Formula; Symmetry; Method; Volume per atom [Å³ per atom]
Mg2Au2Ga; Fdd2; PBEsol; 18.4